First-principles data

r2SCAN+D3(BJ) run on In2Sb2SeTe5 (Cm) (remark: doubtful: it includes the strain energy of another functional's geometry) finished: formation energy per atom = -0.3 eV per atom
PET-MAD-S 1.6 (machine-learned potential) run on Hf3Na2Cl8 (R3m) finished: Hill shear modulus = 17.67 GPa, E_VRH = 45.47 GPa, stiffness matrix element C11 = 79.44 GPa, stiffness matrix element C12 = 24.52 GPa, stiffness matrix element C13 = 16.87 GPa, stiffness matrix element C33 = 52.54 GPa
DFT-PBE run on TiSe2 (P4_2/nmc) (remark: doubtful) finished: density of electronic states g(E) within roughly 0.2 eV on either side of the Fermi level = 0.256 states/eV per atom
DFT-PBE run on ordered Sc0.25In0.25Ga0.5N (Pm) finished: static dielectric constant = 13